DFT results

GGA-PBEsol run on orthorhombic PtNbSi in Pnma, substitutional Fe on the Pt site, 1 of 8 replaced finished: substitution energy = 0.28 eV
MACE-MPA-0 (machine-learned potential) run on monoclinic GeSi₃C₃Sn in C2, substitutional N on the C site (site 4 of 4), 1 of 12 replaced finished: substitution energy = -0.64 eV
GGA-PBEsol run on YScCu2O2Se2 in P4mm, Pb substituting for Y, 1 in 4 finished: substitution energy = 5.58 eV
N12 run on Sr8Sb5Te in I-4, Bi substituting for Sb (site 1 of 2), 1 in 10 finished: substitution energy = 0.26 eV
GGA-PBEsol run on orthorhombic PdScSi in Pnma, substitutional Sn on the Si site, 1 of 8 replaced finished: substitution energy = 0.79 eV
HSE06+D3(BJ) run on hexagonal Sb₂Te, substitutional As on the Sb site (site 1 of 3), 1 of 24 replaced (remark: doubtful: it includes the strain energy of another functional's geometry) finished: substitution energy = 0.12 eV
HSE run on trigonal SbTe in P-3m1, substitutional Fe on the Sb site (site 2 of 3), 1 of 24 replaced (remark: doubtful: it includes the strain energy of another functional's geometry) finished: substitution energy = -0.41 eV
MACE-MPA-0 (machine-learned potential) run on rhombohedral TaNb₂VC₄ in R-3m, substitutional N on the C site (next to 3 Nb and 3 Ta), 1 of 16 replaced finished: substitution energy = -1.04 eV
rMS-RPBEl run on monoclinic SnAg₂BaS₂Se₂ in C2, substitutional I on the Se site, 1 of 8 replaced (remark: doubtful: it includes the strain energy of another functional's geometry) finished: substitution energy = 1.10 eV
GGA-PBEsol run on tetragonal Bi₂La₇SbN₂ in I4/mmm, substitutional Si on the Bi site, 1 of 4 replaced finished: substitution energy = 1.18 eV
PET-OMat-S (machine-learned potential) run on tetragonal GeSi₃ in P-4m2, substitutional P on the Si site (site 3 of 4), 1 of 24 replaced finished: substitution energy = 0.10 eV
r²SCAN run on In2Ti2O7 in C2/m, S substituting for O (2-fold site), 1 in 21 finished: substitution energy = 3.90 eV
r²SCAN run on HfRh2Ga in I4/mmm, Ru substituting for Rh, 1 in 16 finished: substitution energy = 0.49 eV
HSE run on trigonal Ti₄CP₂N in P-3m1, substitutional As on the P site, 1 of 8 replaced finished: substitution energy = 0.61 eV
HSE run on chalcopyrite CuInSe2 in I-42d, Ag substituting for Cu, 1 in 10 (remark: doubtful: it includes the strain energy of another functional's geometry) finished: substitution energy = 0.25 eV
DFT-LDA run on GeS2 in P42/nmc, Se substituting for S, 1 in 16 finished: substitution energy = 0.42 eV
r²SCAN run on tetragonal Ga₂SiTe in I-42d, substitutional As on the Si site, 1 of 8 replaced finished: substitution energy = -0.02 eV
r2SCAN+rVV10 run on cubic AlCoIrMg in F-43m, substitutional Zn on the Co site, 1 of 8 replaced finished: substitution energy = -0.55 eV
SG4 run on orthorhombic Sn₂GeSi₉ in Pmm2, substitutional Al on the Si site (site 4 of 9), 1 of 36 replaced finished: substitution energy = 0.70 eV
PBEsol+D3(BJ) run on tetragonal BiCa₄Te₂Br in I4/mmm, substitutional As on the Bi site, 1 of 5 replaced (remark: doubtful: it includes the strain energy of another functional's geometry) finished: substitution energy = -0.92 eV
r²SCAN run on tetragonal Al₈Ge in I4/mmm, substitutional Zn on the Al site (next to 11 Al and 1 Ge), 1 of 24 replaced (remark: doubtful) finished: substitution energy = 0.11 eV
HSE run on monoclinic HgCu₂GeSSe₃ in Cm, substitutional Ag on the Cu site, 1 of 8 replaced (remark: doubtful: it includes the strain energy of another functional's geometry) finished: substitution energy = 0.38 eV
optPBE-vdW run on tetragonal CuTa₄Te₄Se₄ in I-4m2, substitutional Nb on the Ta site, 1 of 8 replaced finished: substitution energy = -0.28 eV
MACE-MPA-0+D3(BJ) (machine-learned potential) run on alpha-BiSeO₃Cl, substitutional Sb on the Se site, 1 of 4 replaced finished: substitution energy = -0.57 eV
HSE run on orthorhombic SnSi₅C₄Ge₂ in Pmm2, substitutional N on the C site (site 1 of 4), 1 of 16 replaced finished: substitution energy = 0.25 eV
r²SCAN run on tetragonal AgBa₅ in P4/mmm, substitutional Mg on the Ag site, 1 of 4 replaced finished: substitution energy = 0.52 eV
r2SCAN+SOC run on hexagonal Sn₆V₆Y in P6/mmm, substitutional Sb on the Sn site (6-fold site), 1 of 18 replaced finished: substitution energy = -0.30 eV
r2SCAN+rVV10 run on monoclinic Ni₃Co₅Si₄ in Pm, substitutional Sb on the Si site (site 4 of 4), 1 of 8 replaced (remark: doubtful: it includes the strain energy of another functional's geometry) finished: substitution energy = 2.28 eV
SevenNet-l3i5 (machine-learned potential) run on monoclinic Ga₂In₂P₃As in Cm, substitutional Cd on the In site (next to 4 P), 1 of 8 replaced finished: substitution energy = 0.54 eV
BLYP+D3(BJ) run on SrGa2O4 in Ama2, N substituting for O (site 1 of 3), 1 in 24 (remark: doubtful: it includes the strain energy of another functional's geometry) finished: substitution energy = 4.73 eV
PET-OMat-S (machine-learned potential) run on Zn7Se5Te2 in R3m, Cl substituting for Se (site 2 of 5), 1 in 15 finished: substitution energy = 0.35 eV
optB88-vdW run on Ag4SnBi in F-43m, Sb substituting for Bi, 1 in 4 (remark: doubtful: it includes the strain energy of another functional's geometry) finished: substitution energy = 0.21 eV